ZnMgO₂ in P6̄m2 by PBEsol (remark: without LO-TO splitting) -> top zone-centre optical mode 507 cm^-1